Computed values

Compound & Case & Method & Magnitude of ν_imag [1/cm] & Total Hirshfeld charge of the reactant 1 fragment [e] \\
\hline
transition state of the gas-phase oxidative addition Ru(dmbd)(CO)2 + NH3 → RuH(dmbd)(NH2)(CO)2 & singlet path; dmbd: 2,3-dimethylbutadiene & ωB97X-D3(BJ) & 876 & 0.14 \\